Relaxed structures from a DFT study of C on P's site at the In core of the 90° Shockley partial in InP (F-43m)

They can include metastable forms and reference structures, such as a clean host or a free molecule. Learned potentials proposed many of the starting structures, and made any amorphous part.

The defect in the dipole's cell (CIn288P287, charge -1), relaxed in r2SCAN:
576
Lattice="20.4103 -20.5032 0.021 22.9027 20.5032 -0.0398 0 0 16.707" pbc="T T T"
P 11.418 -10.659 0.022
P 21.14 -7.266 0.002
P 28.302 -7.272 0.001
In 23.551 -6.408 0
In 30.701 -6.44 0.022
In 8.951 -6.35 0.015
P 30.781 -3.869 0.009
P 37.69 -3.935 -0.002
P 8.856 -3.801 0.014
P 23.697 -3.844 -0.005
In 3.964 -2.964 0.007
In 18.928 -2.986 -0.003
P 19.363 -0.452 -0.009
In 1.112 0.427 0.003
In 8.139 0.778 0.025
P 36.881 2.939 -0.007
P 22.068 2.989 -0.011
In 17.356 3.896 -0.007
In 24.483 3.866 -0.014
P 17.436 6.44 0.003
P 24.598 6.422 -0.007
P 31.885 6.366 0.039
In 19.825 7.279 -0.006
In 27.018 7.272 -0.001
In 34.309 7.261 -0.007
P 12.635 9.76 -0.015
P 19.84 9.831 0.002
P 27.054 9.833 -0.006
In 15.024 10.607 0.031
In 22.234 10.695 -0.01
In 29.472 10.698 0.007
P 22.184 13.252 -0.016
P 29.441 13.259 -0.015
In 17.384 14.018 -0.005
In 24.589 14.111 -0.022
In 19.636 17.492 -0.032
P 3.53 -0.436 0.066
In 31.867 3.787 0.113
P 15 13.161 0.087
In 14.518 0.59 0.198
In 33.183 -3.091 0.287
P 33.931 -0.617 0.901
In 12.014 0.604 1.444
P 36.003 -0.629 1.743
In 6.926 3.765 1.768
P 12.747 -3.701 1.922
P 27.101 -14.153 2.04
In 12.671 -6.278 2.026
P 30.051 -0.499 2.006
In 25.387 0.445 1.99
In 40.848 0.45 2.039
P 4.474 2.992 2.042
P 11.371 3.045 1.977
In 13.733 3.935 2.026
In 9.049 7.262 2.011
In 23.225 17.514 2.048
P 22.838 20.059 2.046
P 17.63 -17.504 2.09
In 20.048 -16.65 2.094
P 19.92 -14.095 2.092
In 15.035 -13.261 2.098
In 22.336 -13.252 2.083
P 15.038 -10.682 2.093
P 22.291 -10.691 2.087
P 29.446 -10.693 2.075
In 31.853 -9.914 2.084
In 17.469 -9.823 2.094
In 24.695 -9.838 2.088
In 10.217 -9.749 2.116
P 31.843 -7.371 2.091
P 17.519 -7.256 2.099
P 24.723 -7.278 2.086
P 10.232 -7.165 2.102
In 19.947 -6.406 2.092
In 27.121 -6.43 2.085
P 27.227 -3.867 2.076
P 5.238 -3.789 2.103
P 20.1 -3.845 2.096
In 36.513 -3.143 2.101
In 22.525 -2.972 2.079
In 29.623 -3.042 2.094
In 15.273 -2.921 2.058
In 7.658 -2.84 2.108
P 15.898 -0.436 2.115
P 22.948 -0.43 2.057
In 4.793 0.446 2.127
In 18.27 0.424 2.105
P 18.497 2.982 2.08
P 25.707 2.994 2.062
In 35.548 3.726 2.08
In 28.161 3.829 2.072
In 20.889 3.852 2.082
P 35.51 6.324 2.069
P 21.003 6.41 2.084
P 28.244 6.397 2.081
P 13.829 6.469 2.078
In 30.677 7.249 2.131
In 16.23 7.254 2.09
In 23.402 7.283 2.084
P 16.24 9.802 2.113
P 23.438 9.843 2.081
P 30.707 9.83 2.095
In 18.629 10.657 2.091
In 25.849 10.709 2.081
P 18.583 13.211 2.093
P 25.819 13.271 2.071
In 20.969 14.086 2.075
In 28.236 14.154 2.076
P 20.836 16.642 2.057
In 34.222 -6.548 2.22
P 7.261 -0.306 2.197
P 33.035 2.887 2.251
P 34.165 -4.006 2.408
In 32.353 0.418 2.65
P 12.307 -0.408 3.843
In 28.831 0.429 4.038
In 37.085 0.43 3.992
In 23.684 -16.668 4.146
In 25.932 -13.303 4.134
P 13.86 -7.174 4.148
In 11.641 -2.869 4.086
P 26.447 -0.44 4.129
P 39.562 -0.436 4.056
In 1.141 0.438 4.147
P 14.895 2.978 4.104
P 36.852 2.974 4.15
P 7.854 3.12 4.072
In 39.296 3.842 4.131
In 10.253 3.919 4.102
P 10.249 6.47 4.109
P 24.44 16.653 4.14
In 19.637 17.527 4.133
P 21.263 -17.512 4.17
P 16.281 -14.101 4.18
P 23.52 -14.115 4.172
In 18.707 -13.248 4.178
P 11.422 -10.671 4.195
P 18.681 -10.687 4.178
P 25.863 -10.736 4.165
In 28.25 -9.886 4.166
In 13.837 -9.758 4.171
In 21.098 -9.837 4.175
P 21.143 -7.276 4.175
P 28.248 -7.34 4.174
In 30.659 -6.602 4.185
In 16.313 -6.361 4.183
In 23.549 -6.412 4.172
In 9.028 -6.209 4.187
P 30.642 -4.074 4.165
P 23.688 -3.853 4.167
P 37.702 -3.905 4.203
P 16.431 -3.798 4.189
P 9.059 -3.604 4.182
In 3.943 -2.979 4.178
In 18.898 -2.965 4.178
In 26.092 -2.989 4.161
P 3.541 -0.441 4.168
P 19.36 -0.433 4.233
In 14.699 0.405 4.189
In 21.79 0.434 4.176
P 22.083 2.987 4.164
P 29.357 2.95 4.183
In 17.286 3.826 4.155
In 24.499 3.858 4.154
P 17.401 6.387 4.177
P 24.615 6.421 4.164
P 31.881 6.357 4.243
In 19.795 7.246 4.171
In 34.312 7.245 4.164
In 12.639 7.277 4.165
In 27.033 7.287 4.166
P 12.638 9.821 4.173
P 19.825 9.804 4.175
P 27.081 9.856 4.164
In 15.044 10.607 4.21
In 22.219 10.678 4.169
In 29.503 10.745 4.174
P 22.175 13.236 4.162
P 29.511 13.326 4.157
In 17.391 14.041 4.187
In 24.577 14.099 4.156
In 31.851 3.778 4.333
P 15.025 13.149 4.263
In 8.339 0.615 4.363
In 32.927 -3.129 4.487
P 32.254 -0.636 5.127
In 10.821 0.587 5.641
P 30.175 -0.633 5.949
P 36.121 -0.5 6.137
In 40.822 0.436 6.146
In 24.69 -9.855 6.25
In 29.583 -3.13 6.238
In 25.359 0.459 6.246
P 11.419 3.033 6.175
P 18.47 2.978 6.25
In 20.877 3.837 6.246
In 6.769 3.874 6.222
In 13.806 3.852 6.219
In 28.126 3.858 6.245
P 13.829 6.411 6.236
In 9.07 7.263 6.212
P 25.803 13.247 6.243
In 20.971 14.096 6.247
In 28.218 14.116 6.239
P 20.835 16.655 6.225
In 23.225 17.528 6.225
P 22.85 20.077 6.19
P 17.616 -17.513 6.258
In 20.044 -16.663 6.257
P 19.913 -14.105 6.268
P 27.086 -14.077 6.268
In 22.328 -13.262 6.262
In 15.078 -13.218 6.269
P 15.055 -10.651 6.256
P 22.284 -10.7 6.266
P 29.449 -10.688 6.259
In 31.851 -9.886 6.287
In 10.217 -9.752 6.28
In 17.485 -9.813 6.265
P 17.532 -7.254 6.257
P 24.711 -7.294 6.26
P 31.843 -7.342 6.299
P 10.228 -7.166 6.273
In 27.11 -6.459 6.264
In 19.957 -6.406 6.262
In 12.671 -6.29 6.263
P 27.191 -3.902 6.261
P 5.203 -3.836 6.261
P 20.107 -3.85 6.255
P 12.74 -3.708 6.268
In 22.531 -2.982 6.259
In 36.506 -3.049 6.276
In 7.616 -2.905 6.257
In 15.245 -2.907 6.299
P 6.992 -0.422 6.309
P 22.955 -0.442 6.262
In 4.623 0.426 6.295
In 18.112 0.431 6.305
P 4.388 2.982 6.252
P 25.687 3.005 6.254
In 35.642 3.85 6.28
P 20.996 6.399 6.257
P 28.233 6.419 6.262
P 35.56 6.41 6.255
In 16.221 7.24 6.269
In 23.398 7.268 6.25
In 30.664 7.275 6.306
P 16.239 9.792 6.296
P 23.432 9.828 6.255
P 30.702 9.848 6.269
In 18.63 10.645 6.264
In 25.843 10.688 6.252
P 18.593 13.199 6.265
In 34.234 -6.535 6.366
P 15.652 -0.37 6.412
P 33.221 2.944 6.433
P 34.19 -3.988 6.485
In 33.843 0.466 6.822
P 10.57 -0.432 8.027
In 29.128 0.436 8.192
In 37.361 0.407 8.17
In 25.907 -13.22 8.348
In 28.28 -9.832 8.346
P 13.894 -7.224 8.328
In 16.336 -6.391 8.35
P 16.483 -3.838 8.345
P 23.698 -3.849 8.349
In 18.929 -2.985 8.35
In 26.102 -2.965 8.343
In 11.268 -2.895 8.261
P 19.361 -0.45 8.343
P 39.746 -0.45 8.279
P 26.644 -0.435 8.26
In 21.764 0.439 8.328
P 36.887 2.942 8.346
P 7.922 2.987 8.324
P 22.063 2.989 8.342
P 29.391 2.978 8.311
P 14.991 3.107 8.334
In 10.285 3.888 8.275
In 17.365 3.897 8.348
In 24.48 3.865 8.34
In 39.309 3.855 8.324
P 10.251 6.438 8.302
P 24.597 6.421 8.347
In 12.65 7.24 8.325
In 19.826 7.28 8.348
In 34.308 7.262 8.347
P 12.646 9.786 8.339
P 27.052 9.83 8.347
In 22.234 10.695 8.343
P 22.183 13.252 8.338
P 29.44 13.254 8.338
In 17.39 14.024 8.349
In 24.587 14.11 8.332
P 24.455 16.665 8.314
In 19.64 17.496 8.321
P 21.228 -17.52 8.357
In 23.631 -16.662 8.362
P 16.288 -14.088 8.362
P 23.517 -14.103 8.357
In 18.714 -13.241 8.361
P 11.416 -10.657 8.376
P 18.682 -10.679 8.358
P 25.877 -10.666 8.35
In 13.845 -9.792 8.352
In 21.101 -9.831 8.356
P 21.141 -7.269 8.356
P 28.303 -7.273 8.355
In 8.951 -6.354 8.369
In 23.554 -6.416 8.354
In 30.701 -6.438 8.376
P 30.781 -3.869 8.362
P 37.693 -3.93 8.352
P 8.848 -3.803 8.367
In 3.966 -2.972 8.359
P 3.531 -0.438 8.418
In 1.11 0.429 8.355
In 8.181 0.415 8.386
P 17.437 6.442 8.357
P 31.884 6.366 8.392
In 27.017 7.27 8.353
P 19.84 9.832 8.356
In 15.038 10.621 8.384
In 29.472 10.693 8.361
P 15.005 13.172 8.44
In 14.533 0.593 8.548
In 31.867 3.787 8.466
In 33.183 -3.09 8.641
P 33.931 -0.617 9.254
In 12.044 0.6 9.82
P 36.004 -0.627 10.095
P 12.751 -3.712 10.284
In 25.387 0.445 10.343
P 17.639 -17.502 10.446
P 19.923 -14.096 10.449
P 27.086 -14.073 10.427
P 15.038 -10.681 10.448
P 22.293 -10.692 10.444
P 29.448 -10.688 10.432
In 31.856 -9.908 10.442
In 17.47 -9.823 10.448
P 31.844 -7.366 10.446
P 24.725 -7.284 10.443
In 19.948 -6.407 10.445
In 27.121 -6.431 10.44
In 12.673 -6.287 10.384
P 27.228 -3.869 10.429
P 20.1 -3.845 10.449
In 22.525 -2.974 10.431
In 29.623 -3.043 10.448
In 15.277 -2.922 10.413
P 30.052 -0.499 10.359
P 22.948 -0.431 10.409
In 40.85 0.451 10.393
P 4.398 2.977 10.43
P 11.413 3.04 10.37
P 18.492 2.984 10.441
P 25.706 2.994 10.415
In 35.55 3.727 10.432
In 28.16 3.828 10.425
In 6.77 3.881 10.426
In 13.774 3.937 10.403
In 20.886 3.851 10.438
P 35.511 6.325 10.421
P 21.001 6.41 10.439
P 28.243 6.396 10.435
P 13.834 6.473 10.436
In 9.068 7.268 10.391
In 16.237 7.258 10.447
In 23.4 7.281 10.438
P 23.435 9.841 10.435
P 30.706 9.829 10.45
In 18.632 10.659 10.446
In 25.846 10.703 10.435
P 18.585 13.214 10.447
P 25.812 13.264 10.425
In 20.97 14.087 10.429
In 28.229 14.137 10.43
P 20.838 16.644 10.411
In 23.227 17.516 10.404
P 22.841 20.061 10.401
In 20.06 -16.65 10.458
In 15.037 -13.261 10.451
In 22.337 -13.252 10.452
In 24.699 -9.847 10.452
In 10.215 -9.748 10.471
P 17.519 -7.256 10.452
P 10.228 -7.162 10.46
P 5.222 -3.809 10.461
In 36.514 -3.142 10.455
In 7.647 -2.901 10.498
P 15.902 -0.436 10.47
In 4.782 0.433 10.485
In 18.273 0.425 10.46
In 30.677 7.248 10.485
P 16.243 9.805 10.468
In 34.223 -6.545 10.575
P 7.233 -0.369 10.604
P 33.036 2.887 10.603
P 34.166 -4.004 10.762
In 32.353 0.418 11.004
P 12.312 -0.41 12.212
In 37.085 0.43 12.346
In 11.638 -2.871 12.443
P 39.562 -0.436 12.409
In 28.831 0.429 12.391
P 21.263 -17.513 12.545
P 16.281 -14.101 12.533
P 23.52 -14.115 12.541
In 18.707 -13.248 12.534
P 11.422 -10.671 12.548
P 18.681 -10.687 12.531
P 25.863 -10.737 12.538
In 28.25 -9.887 12.527
In 13.837 -9.757 12.527
In 21.098 -9.837 12.532
P 21.143 -7.276 12.528
P 28.248 -7.34 12.529
P 13.859 -7.172 12.509
In 30.659 -6.602 12.542
In 16.313 -6.361 12.537
In 23.549 -6.412 12.525
P 30.641 -4.075 12.52
P 23.688 -3.852 12.519
P 16.431 -3.798 12.544
In 3.943 -2.98 12.542
In 18.899 -2.965 12.531
In 26.092 -2.989 12.515
P 3.538 -0.443 12.531
P 26.447 -0.44 12.482
In 1.139 0.438 12.507
In 14.707 0.403 12.548
In 21.79 0.434 12.529
P 14.893 2.976 12.49
P 22.083 2.987 12.518
P 29.357 2.95 12.536
P 36.853 2.974 12.502
In 17.284 3.826 12.523
In 39.296 3.841 12.484
In 10.247 3.919 12.48
In 24.499 3.858 12.507
P 17.4 6.386 12.535
P 24.615 6.421 12.518
P 10.248 6.47 12.483
In 19.794 7.246 12.527
In 34.312 7.245 12.517
In 12.639 7.277 12.525
In 27.034 7.287 12.52
P 12.637 9.821 12.529
P 19.825 9.803 12.531
P 27.081 9.856 12.518
In 22.219 10.678 12.524
In 29.503 10.746 12.529
P 22.174 13.236 12.517
P 29.511 13.326 12.513
In 17.391 14.041 12.542
In 24.577 14.099 12.512
P 24.439 16.652 12.496
In 19.637 17.527 12.486
In 23.684 -16.669 12.574
In 25.933 -13.304 12.565
In 9.028 -6.209 12.553
P 37.702 -3.905 12.557
P 9.059 -3.603 12.567
P 19.361 -0.433 12.588
P 7.854 3.115 12.569
P 31.881 6.358 12.597
In 15.044 10.606 12.565
P 15.025 13.149 12.617
In 8.356 0.6 12.732
In 31.851 3.778 12.685
In 32.927 -3.129 12.842
P 32.253 -0.636 13.481
In 10.837 0.588 14.021
P 30.175 -0.633 14.302
P 36.121 -0.501 14.49
In 40.82 0.434 14.501
P 22.846 20.074 14.547
P 17.606 -17.516 14.615
In 20.032 -16.664 14.621
P 19.91 -14.105 14.625
In 22.327 -13.262 14.631
In 15.077 -13.218 14.622
P 15.055 -10.651 14.61
P 22.282 -10.699 14.622
P 29.447 -10.696 14.616
In 31.847 -9.893 14.645
In 10.219 -9.753 14.634
In 17.485 -9.813 14.618
In 24.686 -9.847 14.614
P 17.532 -7.253 14.61
P 24.709 -7.288 14.616
P 10.231 -7.168 14.632
In 27.109 -6.458 14.619
In 19.957 -6.406 14.615
In 12.669 -6.277 14.622
P 27.191 -3.9 14.615
P 5.218 -3.816 14.62
P 20.107 -3.849 14.609
P 12.733 -3.693 14.631
In 29.583 -3.129 14.592
In 36.504 -3.051 14.629
In 22.53 -2.981 14.611
In 7.623 -2.844 14.65
P 22.955 -0.44 14.615
In 25.359 0.46 14.599
P 4.459 2.992 14.64
P 11.366 3.04 14.574
P 18.475 2.977 14.609
P 25.689 3.005 14.607
In 13.757 3.843 14.595
In 20.88 3.838 14.602
In 35.64 3.849 14.632
In 28.128 3.859 14.598
P 13.822 6.403 14.594
P 20.998 6.4 14.611
P 28.233 6.419 14.616
P 35.559 6.41 14.608
In 16.212 7.234 14.625
In 9.05 7.253 14.595
In 23.4 7.27 14.604
P 23.436 9.831 14.609
P 30.702 9.848 14.624
In 18.626 10.642 14.619
In 25.847 10.694 14.605
P 18.591 13.196 14.619
P 25.81 13.255 14.597
In 20.969 14.094 14.602
In 28.225 14.134 14.594
P 20.832 16.653 14.578
In 23.222 17.526 14.581
P 27.099 -14.162 14.655
P 31.843 -7.347 14.654
In 34.232 -6.538 14.721
In 15.243 -2.905 14.654
P 7.011 -0.36 14.717
In 4.629 0.437 14.651
In 18.114 0.43 14.662
In 30.664 7.275 14.66
P 16.235 9.787 14.651
P 34.189 -3.991 14.839
P 15.655 -0.371 14.773
P 33.219 2.943 14.785
In 6.922 3.749 14.877
In 33.843 0.466 15.176
P 10.48 -0.396 16.398
In 29.128 0.436 16.545
In 37.359 0.406 16.523
In 11.252 -2.844 16.615
P 39.743 -0.454 16.633
P 26.644 -0.433 16.614
In 10.018 3.79 16.639
P 21.225 -17.522 16.711
In 23.636 -16.68 16.716
P 16.284 -14.089 16.715
P 23.527 -14.111 16.711
In 18.709 -13.24 16.714
In 25.929 -13.229 16.7
P 18.679 -10.677 16.712
P 25.877 -10.672 16.703
In 13.845 -9.79 16.706
In 21.098 -9.828 16.71
In 28.276 -9.832 16.699
P 13.894 -7.221 16.681
In 16.336 -6.39 16.704
P 16.483 -3.837 16.699
In 26.102 -2.964 16.696
In 21.765 0.439 16.682
C 7.96 3.006 16.679
P 29.391 2.979 16.665
P 14.984 3.102 16.687
In 39.299 3.855 16.678
P 10.227 6.373 16.657
In 12.613 7.205 16.678
P 24.455 16.665 16.668
